Computed values

Crystal, Symmetry, Method, Density of states within about 0.4 eV of the Fermi level [states/eV per atom]
Pt4S3Se3Te2, "P1, no. 1", HSE06+D3(BJ), 0.154
Zr5TiZn6, "Cmmm, no. 65", r2SCAN, 0.484